DFT results

tetragonal InCu₃Pd₄ in I4/mmm, No. 139 | DFT (r2SCAN) | (ρλ)_max (worst transport axis): 15.2 ×10⁻¹⁶ Ω m²
tetragonal In₂CuPd₉ in P4/mmm, No. 123 | DFT (r2SCAN) | (ρλ)_max (worst transport axis): 14.9 ×10⁻¹⁶ Ω m²
tetragonal GaPd₄Sr₂Ge₃ in P4̄m2, No. 115 | DFT (r2SCAN) | (ρλ)_max (worst transport axis): 27.5 ×10⁻¹⁶ Ω m²
tetragonal Sn₂Ga₂Ba in I4/mmm, No. 139 | DFT (r2SCAN) | (ρλ)_max (worst transport axis): 49.3 ×10⁻¹⁶ Ω m²
tetragonal Zn₂CuRh in I4/mmm, No. 139 | DFT (r2SCAN) | (ρλ)_max (worst transport axis): 14.3 ×10⁻¹⁶ Ω m²
rhombohedral Cr₃ZnNa₄O₈ in R3̄m, No. 166 | r2SCAN+U | (ρλ)_max (worst transport axis): 116 ×10⁻¹⁶ Ω m² | spin polarization of the current: 100 %
tetragonal Zn₄TiSc₅ in P4/mmm, No. 123 | DFT (r2SCAN) | (ρλ)_max (worst transport axis): 56.9 ×10⁻¹⁶ Ω m²
Y6PtAu5 in Immm | DFT (r2SCAN) | (ρλ)_max (worst transport axis): 14.9 ×10⁻¹⁶ Ω m²
Sc2MgIn3 in Cmmm | DFT (r2SCAN) | (ρλ)_max (worst transport axis): 31.6 ×10⁻¹⁶ Ω m²
rhombohedral CuBaF₆ in R3̄m, No. 166 | DFT (r2SCAN) | (ρλ)_max (worst transport axis): 48.7 ×10⁻¹⁶ Ω m² | spin polarization of the current: 100 %
TiTa3Co2 in Fmm2 | DFT (r2SCAN) | (ρλ)_max (worst transport axis): 18.8 ×10⁻¹⁶ Ω m²
hexagonal CaSb in P6̄2m, No. 189 | r2SCAN+rVV10 | (ρλ)_max (worst transport axis): 165 ×10⁻¹⁶ Ω m²
orthorhombic Nb₂LaN₄ in Cmcm, No. 63 | DFT (r2SCAN) | (ρλ)_max (worst transport axis): 140 ×10⁻¹⁶ Ω m²
monoclinic PdNi₃ZrHf₂As₄ in Pm, No. 6 | DFT (r2SCAN) | (ρλ)_max (worst transport axis): 216 ×10⁻¹⁶ Ω m²
tetragonal Pd₂Mg₄Ca in P4₂/mnm, No. 136 | DFT (r2SCAN) | (ρλ)_max (worst transport axis): 14.4 ×10⁻¹⁶ Ω m²
rhombohedral Fe₈Ti₃Sc in R3m, No. 160 | DFT (r2SCAN) | (ρλ)_max (worst transport axis): 16.1 ×10⁻¹⁶ Ω m² | spin polarization of the current: 14 %